First-principles data

Hf4SSe7 [P3m1] by rVV10 -> hole conductivity effective mass (directional harmonic mean) 0.266 m_e, Voigt–Reuss–Hill shear modulus 23.49 GPa, Hill-averaged Young's modulus 58.00 GPa, C$_{11}$ 115.5 GPa, C$_{12}$ 24.30 GPa
α-ZnP2 [P43212], +1.5% shear strain between [001] and [100] by GGA-PBEsol (remark: without LO-TO splitting) -> ω$_{max}$(Γ) 475 cm⁻¹
FrCsAg$_2$Te$_2$ [P$\bar{3}$m1, No. 164] by r²SCAN (remark: without LO-TO splitting) -> ω$_{max}$(Γ) 126 cm⁻¹
Cu2AgAu [P2/m] by GGA-PBEsol -> polycrystalline transverse sound velocity 1.830 km/s, θ$_D$ from the mean sound velocity 253.0 K
TaAu [P4/mmm, No. 123] by HSE06 -> volume 17.3 Å³ per atom
PdPtSi$_2$ [Pmn2$_1$, No. 31], at the lattice parameters of CoPtSi$_2$ by r²SCAN -> λ$_{ep}$ 0.316, mean free path of electrons at room temperature 11.58 nm
SrNi$_2$B$_2$N [I4/mmm, No. 139] by AM05 -> electronic density of states near the Fermi level (within about 0.2 eV) 0.490 states/eV per atom
3R-NbS$_2$ [R3m, No. 160], under biaxial strain of -1% in the (0001) plane by HSEsol -> electronic density of states near the Fermi level (within about 0.2 eV) 0.702 states/eV per atom, mean Fermi velocity ⟨v$_F$⟩ 2.940 10⁵ m/s